Computed values

r2SCAN run on Bi4MnS7 (C2/m) finished: elastic constant (C44) = 10.4 GPa, elastic constant (C55) = 23.8 GPa, elastic constant (C66) = 37.3 GPa, elastic constant (C15) = -1.5 GPa, elastic constant (C25) = 1.7 GPa, elastic constant (C35) = 2.3 GPa
r2SCAN run on YMn8Fe4 (Cm) finished: elastic constant (C11) = 157 GPa, elastic constant (C12) = 24.0 GPa, elastic constant (C13) = 58.5 GPa, elastic constant (C22) = 203 GPa, elastic constant (C23) = 27.3 GPa, elastic constant (C33) = 150 GPa
r2SCAN run on Ag1 Ca3 O4 (Pm-3m) finished: elastic constant (C11) = 228 GPa, elastic constant (C12) = 69.3 GPa, elastic constant (C44) = 63.7 GPa
r2SCAN run on rhombohedral Th2Fe7 finished: elastic constant (C11) = 186 GPa, elastic constant (C12) = 75.0 GPa, elastic constant (C13) = 80.9 GPa, elastic constant (C33) = 198 GPa, elastic constant (C44) = 50.2 GPa, elastic constant (C14) = 7.1 GPa
r2SCAN run on Gd4 Hf3 O12 (P-1) finished: elastic constant (C11) = 273 GPa, elastic constant (C12) = 133 GPa, elastic constant (C13) = 126 GPa, elastic constant (C22) = 291 GPa, elastic constant (C23) = 113 GPa, elastic constant (C33) = 241 GPa
r2SCAN run on In3 Rh2 Ti2 Zr1 (Amm2) finished: elastic constant (C44) = 60.9 GPa, elastic constant (C55) = 62.2 GPa, elastic constant (C66) = 63.5 GPa
r2SCAN run on HfCoGa (P-62m) finished: elastic constant (C11) = 261 GPa, elastic constant (C12) = 94.8 GPa, elastic constant (C13) = 124 GPa, elastic constant (C33) = 197 GPa, elastic constant (C44) = 106 GPa
r2SCAN run on Co1 Sc1 Zr1 (Cm) finished: elastic constant (C44) = 41.9 GPa, elastic constant (C55) = 49.8 GPa, elastic constant (C66) = 42.8 GPa, elastic constant (C15) = 0.7 GPa, elastic constant (C25) = -1.9 GPa, elastic constant (C35) = 6.4 GPa